optB88-vdW//rev-vdW-DF2 predicts that the reaction Sc(Me-amd)Cp2* → ScCp2* + Me-amd* on Al/Sc-terminated Al3Sc(111) precovered with 2.0 Me-amd per nm² (2.03 nm² cell, Me-amd: N,N'-dimethylacetamidinate) (remark: the same calculation in rev-vdW-DF2 missed its lab check on clean surfaces' barriers; it binds differently on the clean surface; the clean surface's value is doubtful) has a change in transition-state energy from the clean surface, with both energies relative to the gas of 2.48 eV. ωB97M-V/SMD//B3LYP-D4 predicts that the intermediate in the aqueous cleavage of the Ge-Ge bond of GeH2(GeH3)-GeH3 (a cluster model of germanium) by OH⁻ (1 further explicit water, etchant at 1 mol/L, direct path with no adduct; at this point: with the bond broken and a new group on the center) has an IAO charge on the central Ge atom of 0.68 e, a partial charge on the leaving germanium from intrinsic atomic orbital analysis of -0.41 e and a Wiberg bond index (WBI) for the new Ge-O bond of 0.73. DFT-r2SCAN gives an O atom (neighbours Ga at 1.87 Å (which has 5 O), Zn at 1.93 Å (4 O), Zn at 2.00 Å (3 O); 3.2 Å from the defect) at an O vacancy (charge 0; the missing O was bonded to 1 Ga and 3 Zn; nearest metals Zn at 1.6 Å, Zn at 1.6 Å, Zn at 1.9 Å, Ga at 2.2 Å and Ga at 3.2 Å) in amorphous gallium zinc oxide with an atomic Ga:Zn ratio of 1:1 (remark: such values missed their lab check; a learned potential made the glass) a C_Q (e²qQ/h) of ¹⁷O of 4.68 MHz and an electric field gradient asymmetry parameter of 0.56. harmonic transition-state theory on optB88-vdW//rev-vdW-DF2 predicts that the IrF₆* → IrF₅* + F* elementary reaction on Si-terminated IrSi ((011) facet, axes b < a < c) with an Si precoverage of 7.6 per nm² (surface cell area 1.57 nm²) (remark: the same calculation in rev-vdW-DF2 missed its lab check on clean surfaces' barriers; the surface itself rearranges; an adsorbed state may be short-lived; it may split as it lands; may be too fast, as any rise to the separated fragments isn't counted; further bonds break past the saddle) has a log₁₀ of the forward rate constant kf (s⁻¹) at 200 °C of 12.3, a log₁₀ of the forward rate constant kf (s⁻¹) at 300 °C of 12.4 and a log₁₀ of the forward rate constant kf (s⁻¹) at 400 °C of 12.5. DFT-HSE06 gives interstitial H near the interface of amorphous Al2O3 on ZnO(11-20) (depth 5.5 Å in ZnO from interface 1, O-bonded (1) at charge +1, Zn-bonded (3) at charge -1) (remark: one site in one model; one charge is only metastable; this method missed its lab check) an ε(+1/-1) − E_VBM, a-Al₂O₃ of 2.93 eV and an E_CBM(a-Al₂O₃) − ε(+1/-1) of 2.51 eV. r²SCAN+rVV10 gives layered hexagonal (held flat) Al0.67Sc0.33N with As on 4.17% of the anion sites (stress-free, one quasi-random Al32Sc16N46As2 cell) an ECN(As) of 4.9 and a mean bond distance of As to its bonded neighbours of 2.440 Å. r²SCAN+rVV10 predicts that the Si₂H₆ + bare wurtzite ZnO(101̄0) system (undissociated, 0.75 molecules/nm²) (remark: at best metastable, as a reacted form is lower in r2SCAN+rVV10) has a ΔE_vac on adsorption of -0.28 eV. TASK predicts that V_O close to the interface of SiO₂ with unstrained Si₀.₂₅Ge₀.₇₅(001) (0.0 Å from interface 1 in a-SiO₂, coordinated by 2 Si) (remark: one site in one model; the same calculation in HSE06 missed its lab check) has a defect effective U parameter centered on charge state -1 of -2.34 eV.